formula; symmetry; case; theory; remark; surface energy [J/m2]
Sc2NiSi3(102); No. 38; nonmagnetic calculation; r²SCAN; perhaps lowered by a distortion; 0.14